compound; symmetry; case; method; result
MnP-type nickel monosilicide; No. 62; -; AM05; mean density of states in a window of roughly ±0.2 eV centred on EF 0.257 states/eV per atom
Ir1 Pt3 Si4; No. 6; on the lattice of IrNi3Si4; PBE; mean density of states in a window of roughly ±0.2 eV centred on EF 0.195 states/eV per atom
HfMoCN; P3m1; -; PBEsol; "mean density of states in a window of roughly ±0.2 eV centred on EF 0.351 states/eV per atom; mean magnitude of the group velocity on the Fermi surface 3.610 10⁵ m/s"
Cu1 Ni1; No. 12; -; PBEsol; "mean density of states in a window of roughly ±0.2 eV centred on EF 1.104 states/eV per atom; mean magnitude of the group velocity on the Fermi surface 2.367 10⁵ m/s; electron spin polarization in an energy window around EF -51.31 %; maximum local spin moment 0.283 Bohr magnetons"
Au1 Ca6 In1; No. 12; -; WC; mean density of states in a window of roughly ±0.2 eV centred on EF 1.010 states/eV per atom
C3 Hf1 Nb1 W1; No. 156; on the lattice of HfWVC3; PBE; "mean density of states in a window of roughly ±0.2 eV centred on EF 0.327 states/eV per atom; orientationally averaged unscreened plasma frequency 4.808 eV; in-plane Drude plasma frequency 4.699 eV; bare c-axis plasma frequency ωp,c 5.018 eV; ρ × λ (directional average) 12.69 10⁻¹⁶ Ω m²; ρλ perpendicular to the c-axis 12.89 10⁻¹⁶ Ω m²"
Ge1 Si3 Ti3 Zr1; No. 6; -1.6% biaxial strain in the (001) plane; PBEsol; "mean density of states in a window of roughly ±0.2 eV centred on EF 0.301 states/eV per atom; elastic strain energy 7.084 meV per atom; avg. in-plane stress (+ = tension) -4.505 GPa"
Co1 Cu1 P1 Sb1; No. 156; -1% biaxial strain in the (11-20) plane; r²SCAN; "mean density of states in a window of roughly ±0.2 eV centred on EF 0.487 states/eV per atom; mean magnitude of the group velocity on the Fermi surface 5.295 10⁵ m/s; elastic strain energy 1.604 meV per atom; avg. in-plane stress (+ = tension) -1.590 GPa"